Computed values

PBEsol run on layered hexagonal Al0.67Sc0.33N doped with 2.08 cat% La, held flat, fully relaxed, single Al31Sc16LaN48 SQS (remark: not checked against measurements) finished: energy relative to the wurtzite phase = 65.3 meV per formula unit
r2SCAN run on Si (No. 227), undissociated screw dislocation, Burgers vector 1/2⟨110⟩, line along ⟨110⟩, core structure: glide set, reconstructed with a double period, dipole array with cores 19 Å apart (remark: the same calculation in HSE06 missed its lab check) finished: highest filled level above the bulk valence band (with a bulk gap of 0.77 eV) = 0.21 eV, lowest empty level above the bulk valence band (with a bulk gap of 0.77 eV) = 0.56 eV